Computed values

With TASK, we obtain for a V_N–O pair near the SiO2/GaN(1-100) heterointerface (GaN side of interface 1, d = 0.5 Å) (remark: one site in one model; shallow levels aren't counted) an equilibrium trap charge state with the Fermi level at E_v of GaN of 1 e and a q(E_F = E_CBM), GaN of -1 e.